Calculated properties

ScNiRh2 (space group P4/mmm) by r²SCAN → avg. Bader vol. (Sc) 9.2 Å3, avg. Bader vol. (Ni) 12.6 Å3, avg. Bader vol. (Rh) 17.2 Å3
C10H7ClN4O7 (space group P-1) by r²SCAN+rVV10 → avg. Bader vol. (C) 8.2 Å3, avg. Bader vol. (H) 4.9 Å3, avg. Bader vol. (O) 16.5 Å3, avg. Bader vol. (N) 11.1 Å3, avg. Bader vol. (Cl) 25.9 Å3
K4(CO3)2·3H2O (space group C2/c) by r²SCAN+rVV10 → avg. Bader vol. (K) 18.6 Å3, avg. Bader vol. (H) 1.7 Å3, avg. Bader vol. (C) 3.3 Å3, avg. Bader vol. (O) 16.7 Å3
Y2Pt8P (space group Amm2) by r²SCAN → avg. Bader vol. (Y) 14.8 Å3, avg. Bader vol. (Pt) 19.3 Å3, avg. Bader vol. (P) 12.7 Å3
La3AgGa3 (space group C2/m) by r²SCAN → avg. Bader vol. (La) 25.7 Å3, avg. Bader vol. (Ag) 25.0 Å3, avg. Bader vol. (Ga) 27.3 Å3
Ba2Cu2Al3 (space group C2/m) by r²SCAN → avg. Bader vol. (Ba) 28.9 Å3, avg. Bader vol. (Cu) 24.2 Å3, avg. Bader vol. (Al) 19.2 Å3
ErScO2Te (space group P21/m) by r²SCAN → avg. Bader vol. (Er) 14.0 Å3, avg. Bader vol. (Sc) 9.9 Å3, avg. Bader vol. (O) 13.3 Å3, avg. Bader vol. (Te) 41.3 Å3
Sr2SnS5 (space group P21212) by r²SCAN → avg. Bader vol. (Sr) 18.3 Å3, avg. Bader vol. (Sn) 16.9 Å3, avg. Bader vol. (S) 28.0 Å3
Na3U2HfN6 (space group C2/m) by r²SCAN → avg. Bader vol. (Na) 8.8 Å3, avg. Bader vol. (U) 15.9 Å3, avg. Bader vol. (Hf) 11.4 Å3, avg. Bader vol. (N) 16.6 Å3
VCuZn (space group Cmme) by r²SCAN → avg. Bader vol. (V) 12.1 Å3, avg. Bader vol. (Cu) 13.3 Å3, avg. Bader vol. (Zn) 13.0 Å3
PdZnAl3 (space group Cmce) by r²SCAN → avg. Bader vol. (Pd) 30.0 Å3, avg. Bader vol. (Zn) 16.7 Å3, avg. Bader vol. (Al) 11.0 Å3
Fr2MgTe2 (space group Ibam) by r²SCAN+rVV10 → avg. Bader vol. (Fr) 47.9 Å3, avg. Bader vol. (Mg) 7.4 Å3, avg. Bader vol. (Te) 61.1 Å3
WIr2Al8 (space group Immm) by r²SCAN → avg. Bader vol. (W) 32.0 Å3, avg. Bader vol. (Ir) 37.0 Å3, avg. Bader vol. (Al) 7.5 Å3
LaY5Al4 (space group P4/mmm) by r²SCAN → avg. Bader vol. (La) 39.1 Å3, avg. Bader vol. (Y) 19.8 Å3, avg. Bader vol. (Al) 30.3 Å3
Cs4PoO5 (space group I4) by r²SCAN → avg. Bader vol. (Cs) 35.4 Å3, avg. Bader vol. (Po) 15.6 Å3, avg. Bader vol. (O) 18.0 Å3
KLaSiO4 (space group Pnma) by r²SCAN → avg. Bader vol. (K) 16.6 Å3, avg. Bader vol. (La) 18.2 Å3, avg. Bader vol. (Si) 2.8 Å3, avg. Bader vol. (O) 14.9 Å3